With vdW-DF2, we obtain for intermetallic Rh3Pt6ZnCd2 (space group No. 12) a formation energy from the elements of -0.17 eV/atom.

With PET-MAD-S 1.6 (machine-learned potential), we obtain for SrCa3N2F2 (space group R-3m) a formation energy from the elements of -2.21 eV/atom.

With PET-MAD-S 1.6 (machine-learned potential), we obtain for KBaSb (space group F-43m) a formation energy from the elements of -1.01 eV/atom.

With DFT-HSE06, we obtain for Rb3KBr4F4 (space group No. 38) a formation energy from the elements of -1.87 eV/atom.